First-principles data

## Y2MoO6 [Ccce]
HSE06 results
calculated least direct gap: 4.09 eV
density: 5.30 g/cm³
energy above competing phases: 19 meV/atom

## BaAl2O4 [P6322]
HSE06 results
calculated least direct gap: 5.81 eV
experiment: BaAl2O4 (P63): band gap 5.8 eV (approximate)

## CaMgMn₂O₄ [#31]
HSEsol results
calculated least direct gap: 3.01 eV
density: 3.70 g/cm³
energy above competing phases: 77 meV/atom

## Bi₂Ge₄Te₅Se₂ [#8]
HSE06 results
calculated least direct gap: 0.89 eV